DFT results

monoclinic HfO2 (P21/c), Ca on Hf's site next to S on O's site, charge -1, spin 1/2, on the O site with 3 Hf at a mean 2.08 Å, about C1 symmetry, nucleus: S with 2 O at 2.35 to 2.57 Å, 3 Hf at 2.43 to 2.75 Å and 1 Ca at 2.90 Å, part of the defect and with the most spin / HSE06 (remark: this charge is never the stable one; the isotropic part lacks core polarization) / smallest-magnitude principal component of A(³³S) -35.1 MHz / principal component of A(³³S) with the second-largest magnitude -35.6 MHz / sulfur-33 hyperfine interaction principal value of greatest magnitude 153 MHz
α-quartz silicon(IV) oxide (P3$_{2}$21), sulfur–hydrogen defect pair (S$_{\mathrm{O}}$–H$_{\mathrm{i}}$), charge 0, spin 1/2, about C1 symmetry, nucleus: S with 2 Si at 2.08 to 2.09 Å and 1 H at 2.21 Å, part of the defect, 2.21 Å from the atom with the most spin / HSE06 (remark: this charge is never the stable one; the isotropic part lacks core polarization) / smallest-magnitude principal component of A(³³S) 10.1 MHz / principal component of A(³³S) with the second-largest magnitude 10.4 MHz / sulfur-33 hyperfine interaction principal value of greatest magnitude 58.8 MHz
elemental silicon, sulfur–selenium defect pair (S$_{\mathrm{Si}}$–Se$_{\mathrm{Si}}$), charge +1, spin 1/2, about C3v symmetry, nucleus: S with 3 Si at 2.29 Å, part of the defect, 2.29 Å from the atom with the most spin / HSE06 (remark: probably depends on the cell's size; sensitive to the k-mesh; the isotropic part lacks core polarization) / smallest-magnitude principal component of A(³³S) 116 MHz / principal component of A(³³S) with the second-largest magnitude 116 MHz / sulfur-33 hyperfine interaction principal value of greatest magnitude 119 MHz